When a Ga atom (bonded to 4 O at 1.86 to 1.97 Å) in a-InGaZnO₄ (cooling rate 3 K/ps) (melt-quench model no. 5, without defects) is calculated with r2SCAN (remark: such values missed their lab check; a learned potential made the glass; the sign means little, as η is near 1), the NQCC C_Q for Ga-71 is 27.4 MHz and the EFG asymmetry parameter η is 0.98.